First-principles data

## ordered Sn₀.₅Ge₀.₅Se₂ (P1)
HSE06 results
remark: doubtful: it includes the strain energy of another functional's geometry
mixing energy relative to GeSe₂ and SnSe₂ in the Fdd2 structure: 5.812 meV atom⁻¹